Mg(CH2N5)2·4H2O (space group P-1) was studied in HSE06, where its calculated E_g equals 5.34 eV.

tetragonal calcium bismuth antimonide Ca4Bi2Sb (space group I-42d) was studied in r2SCAN+rVV10, where its DOS at the Fermi level equals 0.68 per eV per atom.

Within r2SCAN, orthorhombic AgAu5Ga2 intermetallic (space group Immm) is found to have a calculated electronic band gap E_g with SOC included of 0.00 eV.

Within r2SCAN, cubic MnPdAuIn intermetallic (space group F-43m) is found to have a R at λ = 450 nm of 33 %, a R at λ = 550 nm of 42 %, a R at λ = 633 nm of 78 % and a R at λ = 650 nm of 80 %.

Within r2SCAN, Nb4SiC2S (space group P-6m2) is found to have a volume-specific absorption cross-section σ_abs/V of a small sphere in H₂O (400–700 nm) of 16 μm²/μm³ and a volume-specific absorption cross-section σ_abs/V of a small sphere in H₂O (700–1350 nm) of 3.7 μm²/μm³.

monoclinic Fe4CoIr intermetallic (space group C2/m) was studied in r2SCAN, where its DOS at the Fermi level (SOC included) equals 0.46 per eV per atom and its cohesive energy with SOC equals 5.07 eV per atom.

Within r2SCAN, monoclinic potassium lithium cerium oxide KLiCeO3 (space group P2_1/m) is found to have a V/N of 16.2 A^3/atom.

The 121Sb Mössbauer spectrum of AuSb2As (space group R-3m) was studied in r2SCAN, where its Sb Mössbauer shift δ (w.r.t. InSb) equals -2.52 mm/s, its Sb quadrupole interaction eQV_zz equals 0.55 mm/s, its main component V_zz of the EFG tensor at Sb equals -1.25 ×10²¹ V/m² and its (V_xx − V_yy)/V_zz at the Sb site equals 0.00.

Within r2SCAN+rVV10, triclinic C34H32N2S2 (space group P-1) is found to have an average Bader volume per C atom of 10.3 Å^3, an average Bader volume per H atom of 6.6 Å^3, an average Bader volume per N atom of 10.2 Å^3 and an average Bader volume per S atom of 25.1 Å^3.

Within r2SCAN+U, monoclinic lithium tantalum vanadium oxide Li4TaVO6 (space group C2) is found to have a V/N of 9.2 A^3/atom.

Within r2SCAN, orthorhombic ZnSO4 (space group Cmcm) is found to have a first-neighbor distance r(S–O) of 1.46 Å and a first-neighbor distance r(Zn–O) of 2.00 Å.

rhombohedral potassium yttrium titanium sulfide K3Y3TiS8 (space group R-3m) was studied in r2SCAN+rVV10 shifted to the HSE06 gap, where its zero-frequency electronic refractive index equals 2.28, its ε_∞ equals 5.19, its refractive index n (λ = 589 nm) equals 2.52, its long-wavelength birefringence equals 0.193, its birefringence (λ = 589 nm) equals 0.329 and its direct absorption edge (α = 1 μm⁻¹) equals 2.37 eV.

monoclinic Li4MnSiO6 (space group C2) was studied in r2SCAN+U, where its m_h* (∥ b) equals 4.8 mₑ, its hole effective mass m_h* at 9° to the [101] axis equals 4.9 mₑ and its hole effective mass m_h* at 11° to the [10−1] axis equals 18 mₑ.

Within r2SCAN, tetragonal RuPdPt4 intermetallic (space group P4/mmm) is found to have a K_0 of 265 GPa.

tetragonal technetium silicide Tc5Si3 (space group I4/mcm) was studied in r2SCAN (remark: metallic, and in good metals electrons carry most of the heat), where its electronic thermal conductivity LσT at room temperature (Wiedemann–Franz) equals 5.0 W/(m K), its Pugh ratio (K/G) equals 2.50, its compressional wave velocity equals 6.94 km s⁻¹, its shear sound velocity equals 3.54 km s⁻¹, its average sound velocity equals 3.97 km s⁻¹, its θ_Debye equals 499 K and its minimum lattice thermal conductivity equals 1.4 W/(m K).

AgHg3Cl8 (space group P-1) was studied in r2SCAN+rVV10, where its electron effective mass along an axis tilted 10 degrees from [1−10] equals 10 mₑ and its electron effective mass along an axis tilted 6 degrees from [110] equals 17 mₑ.